Calculated properties

RPBE//rev-vdW-DF2 gives CH3N(CH2)CH2* + O* → CH3N(CH)CH2* + OH* on Mo(110) a transition-state energy relative to the separately adsorbed reactants of 1.38 eV.
rev-vdW-DF2 gives the reaction Ru(CH2CHCH2)2(cod)* + O* → Ru(CH2CHCH2)2* + cyclo[CH(O)CH2CH2CHCHCH2CH2CH]* on Ru(0001) (cod: 1,5-cyclooctadiene) (remark: this method missed its lab check; only an estimate, as no saddle converged) a transition-state energy relative to the separately adsorbed reactants of 2.06 eV.